Simulation summary

monoclinic V8CrW3 (C2/m) by r2SCAN → bulk modulus 229 GPa